Q: What does SCAN+rVV10 give for CsCl-type VRu ((111) biaxial strain, ε = -3%)?
A: The electronic density of states near the Fermi level (within about 0.2 eV) is 1.385 states/eV per atom, the ⟨v_F⟩ is 3.447 10⁵ m/s, the strain energy is 30.56 meV per atom and the average of the two in-plane principal stresses (tension taken as positive) is -14.39 GPa.

Task: estimate the PBEsol+SOC result for TiAl3-type VPd3.
Answer: electronic density of states near the Fermi level (within about 0.2 eV) 0.856 states/eV per atom, maximum local spin moment 0.498 Bohr magnetons and largest orbital moment magnitude on any atom 0.005 Bohr magnetons